## monoclinic C15H10CsNO4 (#4)
r2SCAN+SOC results
r2SCAN+SOC band gap: 2.23 eV

## monoclinic PdHgS2 (#15)
r2SCAN+rVV10 results
NN Pd–S separation: 2.34 Å
NN Hg–S separation: 2.37 Å